Computed values

Crystal; Theory; Remark; Result
Nb3Ge(100)/Ag(100) junction, fit 4; r2SCAN+rVV10; -; "work of separation per unit area 2.65 J m⁻²; shortest distance across the interface 2.64 Å; contact potential difference Φ(film) − Φ(substrate) -0.574 eV"
interface of K0.5Ag0.5Ta0.5Nb0.5O3 with SrTiO3, coherently strained to (001)-oriented K0.5Ag0.5Ta0.5Nb0.5O3; a dielectric-dependent hybrid with spin–orbit coupling; this method failed a lab check: barrier for electrons; E_c(second layer) - E_c(first layer) 0.272 eV